crystal & symmetry & case & functional & remark & result \\
\hline
adsorbed CH$_{2}$CH$_{2}$CO on Ir(100) & - & - & rev-vdW-DF2 & this method missed its lab check & ΔE$_{f}$ (vs. CH$_{4}$(g), H$_{2}$O(g), H$_{2}$(g)) 2.08 eV \\
monoclinic HfO$_{2}$ & P2$_{1}$/c, no. 14 & defect pair of tungsten substituting for hafnium and sulfur substituting for oxygen, charge 0, spin 1, on the O site with 3 Hf at a mean 2.08 Å, about C1 symmetry, nucleus: Hf with 7 O at 2.04 to 2.26 Å, 3.35 Å from the atom with the most spin & r²SCAN on HSE06 geometries & - & Voronoi atomic spin population ρ 0.006 electrons \\
reaction MoH2Cp2* → MoH2(cyclo[CCHCHCHCH])(Cp)* + H* on Mo(111) & - & - & rev-vdW-DF2 & this method missed its lab check; an adsorbate's ring lies on the surface, and has nearly left its metal; it probably has a faster way to split; only an estimate, as no saddle converged; further bonds break past the saddle & reaction barrier measured from the adsorbed reactant 1.25 eV \\
cubic Si & Fd$\bar{3}$m, no. 227 & interstitial vanadium atom at a 90° Shockley partial dislocation, Burgers vector 1/6⟨112⟩, line along ⟨110⟩, glide plane (111), core structure: glide set, with the single-period reconstruction, one defect per 15.4 Å of line & r²SCAN & not checked against measurements & (+2/+1) transition level above the bulk valence band maximum for the defect at the dislocation core 0.13 eV; (+1/0) transition level above the bulk valence band maximum for the defect at the dislocation core 0.26 eV; charge transition level ε(+2/+1) in the bulk, relative to the VBM 0.21 eV; charge transition level ε(+1/0) in the bulk, relative to the VBM 0.57 eV \\
bixbyite-structure In$_{2}$O$_{3}$(111) surface hydroxylated with 3.4 bridge-bonded OH per nm² & - & reaction O-Sn(tBu)(NMe2)2* + H2O → O-Sn(tBu)(NMe2)(OH)* + HNMe2 (co-reactant's ligand exchange; following O-H* + Sn(tBu)(NMe2)3 → O-Sn(tBu)(NMe2)2* + HNMe2; the grafted Sn is bonded to one O of the surface), lateral cell area of 1.78 nm² & transition-state theory on r²SCAN+rVV10 & this method missed its lab check on barriers; a higher saddle may lie on the way & log10 of the reaction rate per free site in s⁻¹ from the gas at 1 Torr and 100 °C -1.6; log10 of the reaction rate per free site in s⁻¹ from the gas at 1 Torr and 200 °C -0.9; log10 of the reaction rate per free site in s⁻¹ from the gas at 1 Torr and 300 °C -0.3; log10 of the reaction rate per free site in s⁻¹ from the gas at 1 Torr and 400 °C 0.1; log10 of the rate constant in s⁻¹ from the adsorbed state at 100 °C -1.6; log10 of the rate constant in s⁻¹ from the adsorbed state at 200 °C 1.4 \\
Sr,Mo-codoped polar orthorhombic ZrO$_{2}$ (Pca2₁) with 6.25% Sr and 6.25% Mo on the cation sites & - & no applied stress, Zr$_{28}$Sr$_{2}$Mo$_{2}$O$_{64}$ quasirandom supercell (one configuration), homogeneous reversal via polar-spacer layer interchange & r²SCAN+rVV10 & this method missed its lab check; real films switch at far lower fields & intrinsic E$_{c}$ from the steepest slope of the path (forward) 7.7 MV/cm; theoretical intrinsic coercivity from the steepest slope of the polarization-reversal path, backward 6.4 MV/cm \\
C & P63/mmc & (10-10) surface, graphitic structure, 17.0 Å slab, relaxed in the 1×1 cell, a cut that shares one atomic plane's atoms between the two sides, for the C atom 0.15 Å below the outermost atom & r²SCAN+rVV10 & may depend on the slab's thickness; the clean faces are a reconstruction, which may need heat to form & z − z$_{bulk}$ (z along the outward surface normal) -0.37 angstrom; displacement parallel to the surface from the ideal bulk site 0.91 angstrom; Bader effective charge Q -0.02 e; minimum C-C distance 1.426 angstrom \\
Si at the Σ7 (321)[$\bar{1}$11] STGB of bcc W & - & areal solute density 1/0.94 nm⁻² & r²SCAN & not checked against measurements & energy change on moving the solute from a substitutional site in bulk W to the free-surface site where cleavage leaves it -1.52 eV \\
a-Ga-Zn-O (cation ratio Ga:Zn = 1:5) & - & H atom (of a hydroxyl; nearest O at 0.987 and 1.84 Å; its O has Zn at 1.97 Å (which has 4 O), Zn at 2.04 Å (4 O), Zn at 2.12 Å (5 O)) at interstitial H (charge +1; as a hydroxyl; nearest metals Zn at 2.4 Å, Zn at 2.4 Å, Zn at 2.5 Å, Zn at 2.5 Å and Zn at 2.7 Å) & HSE06 on r²SCAN geometries & such values missed their lab check, which had only other elements; a learned potential made the glass & ²H quadrupole coupling constant C_Q 0.227 MHz; η (EFG) 0.05 \\
adsorbate-free GaSb(110) & - & etch step (*F)2GaF2 → the surface without it + GaF3(g) (GaF3 leaving; once the site has reacted with 3 F2), A = 1.58 nm² per surface cell & r²SCAN+rVV10 & other bonds change too; the saddle covers only part of the step & r‡(Ga-F), shorter of two cleaved bonds 1.87 angstrom; r‡(Ga-F), longer of two cleaved bonds 2.79 angstrom; ω$_{imag}$ at the TS, lower bound on its absolute value 85 cm⁻¹ \\
CdTe:N (F-43m, N_N = 2.3×10²⁰ cm⁻³, 1.56% of Te sites) & - & non-SOC calculation, ordered array of charge-neutral dopants, undoped r2SCAN+rVV10 cell parameters & TASK on r²SCAN geometries & not checked against measurements & valence band maximum relative to the Fermi level 0.075 eV; CBM position above E$_{F}$ 1.917 eV \\
bare α-Al$_{2}$O$_{3}$(1$\bar{1}$02) slab & - & etch step Cl2(g) → Cl (on 1 Al) + Cl (on 1 O) (Cl2 breaking its Cl-Cl bond), 1.22 nm² slab model & transition-state theory on r²SCAN+rVV10 & not checked against measurements; a lower path may exist & log10 of the reaction rate per free site in s⁻¹ from the gas phase at 1 Torr and 250 °C 4.3; log10 of the reaction rate per free site in s⁻¹ from the gas phase at 1 Torr and 600 °C 3.5; log10 of the rate constant in s⁻¹ for reaction from the adsorbed state at 25 °C 3.7; log10 of the rate constant in s⁻¹ for reaction from the adsorbed state at 250 °C 7.3; log10 of the rate constant in s⁻¹ for reaction from the adsorbed state at 600 °C 9.2 \\